Simulation summary

formula	symmetry	theory	electronic permittivity	lowest optical vibration at Γ [cm⁻¹]	highest vibration at Γ, with the longitudinal shift [cm⁻¹]
RbB5C	Pmc21	r2SCAN	5.94	141	1193